At the level of a mean-field microkinetic model on optB88-vdW//rev-vdW-DF2 (worse than guessing on published processes), thermal ALD of W on W(110) from W(CH3)6, then O2, then NH3 (doses: 10 Pa for 2 s then 100 Pa for 10 s then 100 Pa for 10 s, with 5 s purges) (remark: this model missed its lab check; the model has no sink for the precursor's carbon, so any that stays limits growth; saturation is unsure, as dense layers rebuild the surface; self-limited growth) shows a net W growth per cycle (300 °C) of 2.3 atoms/nm² and a net W growth per cycle (400 °C) of 2.6 atoms/nm².